Simulation summary

[TASK] Ni2SiO4 (Fd-3m), -0.8% biaxial strain in the (110) plane: net magnetization = 0.57 Bohr magnetons per atom